B3 AgF
functional: AFQMC on cohesion (with the RPA's size correction)
AFQMC cohesive energy: 2.85 eV/atom
ratio of the correlation contribution to the total cohesive energy: 38.7 %
experimental value: AgF (Fm-3m): cohesive energy = 136 kcal/mol, or 2.95 eV per atom (six-coordinate structure)

ZnInAsTe (R3m)
functional: AFQMC on cohesion (with the RPA's size correction)
AFQMC cohesive energy: 2.78 eV/atom
ratio of the correlation contribution to the total cohesive energy: 48.8 %